DFT results

formula & symmetry & system & method & remark & energy relative to the Cm order with 39% unlike pairs [meV/atom] \\
\hline
ordered InSe$_{0.5}$S$_{0.5}$ & Cm & - & DFT (LDA) & doubtful: it includes the strain energy of another functional's geometry & 1.715 \\
ordered Cd$_{0.5}$Hg$_{0.5}$Te & Cm & - & DFT-r2SCAN & - & 0.395 \\
ordered GeSe$_{0.5}$Te$_{0.5}$ & Cm & Cm atomic arrangement with 56% mixed pairs & PET-OMat-S (machine-learned potential) & - & -1.524 \\
AlGa$_2$P$_3$ & Imm2 & - & DFT (LDA) & - & 1.071 \\
Zn$_2$MgO$_3$ & Cm & Cm atomic arrangement with 44% mixed pairs & PBEsol+D3 & - & -0.860 \\
ordered In$_{0.5}$Ga$_{0.5}$Sb & Cm & Cm atomic arrangement with 56% mixed pairs & DFT-r2SCAN & doubtful: it includes the strain energy of another functional's geometry & -2.908 \\
Al$_2$GaN$_3$ & Cm & Cm atomic arrangement with 44% mixed pairs & DFT-PBE & - & 0.821 \\